Computed values

When the (100) surface of Mn3PdP4 (P21/m) is calculated with r²SCAN, the specific surface energy is 1.30 J m⁻².
When Ca2FeRh4B4 (Fmmm, orthorhombic) is calculated with r²SCAN, the compression modulus is 156 GPa.
When RhSnSb (Cmce, orthorhombic) (spin-unpolarized) is calculated with r2SCAN+rVV10, the formation enthalpy is -0.34 eV per atom.
When MgInF5 (C2/c, monoclinic) is calculated with HSE06, the theoretical minimum direct energy gap is 7.07 eV.